At the PBEsol level, polar o-ZrO2 with 6.25% of the cations replaced by Gd and 1.56% of the O sites left vacant as compensation (epitaxial constraint: polar phase (001), biaxial strain +2%, orientation of lowest energy for this phase, 1 SQS, Zr30Gd2O63) (remark: not checked against measurements) shows a shortest edge of the pseudocubic cell of 5.014 Å, a middle edge of the pseudocubic cell of 5.178 Å and a longest edge of the pseudocubic cell of 5.368 Å.
At the r²SCAN + T-matrix and Boltzmann transport level, Sn replacing Mg (Sn_Mg) in rock-salt magnesium oxide (charge +2, defect conc. 1E20 cm-3, w/o free-carrier scattering) (remark: this method missed its lab check on dopants that give free carriers; the defect's scattering is probably a little low) shows a lattice thermal conductivity at 300 K (free paths limited by boundaries to 20 nm) of 16.0 W/(m K), a lattice thermal conductivity at 300 K (free paths limited by boundaries to 100 nm) of 24.0 W/(m K) and a lattice thermal conductivity at 300 K (free paths limited by boundaries to 1000 nm) of 31.2 W/(m K).
At the LAK on r²SCAN geometries level, an O atom (bonded to 1 Ga and 3 Zn; 3.60 Å from the defect) at an O vacancy holding one H (charge +1; as H on metal; the missing O was bonded to 4 Zn; nearest metals Zn at 1.8 Å, Zn at 2.0 Å, Zn at 2.5 Å, Zn at 3.0 Å and Ga at 3.0 Å) in amorphous Ga-Zn mixed oxide with a molar Ga-to-Zn ratio of 1:2 (remark: such values missed their lab check; a learned potential made the glass) shows a quadrupole coupling C_Q of ¹⁷O of -1.93 MHz.
At the RPBE level, the Σ15 (5-12)[11-2] symmetric tilt grain boundary in bcc Fe (remark: the same calculation in r2SCAN missed its lab check) shows a grain boundary energy of 1.581 J/m².